Calculations on BNi [I4_1/amd, no. 141] with DFT (r2SCAN) yield a shear modulus of 114 GPa and a Young's modulus of 301 GPa.
With DFT (r2SCAN), we obtain for GaNa26Nb7O32 [P1, no. 1] a shear modulus of 40 GPa and a Young's modulus of 101 GPa.
Calculations on Hf2TiSi2 [P4/mbm] with DFT (r2SCAN) yield a shear modulus of 107 GPa and a Young's modulus of 261 GPa.
Calculations on GdO [R-3m] with r²SCAN+rVV10 yield a shear modulus of 51 GPa and a Young's modulus of 132 GPa.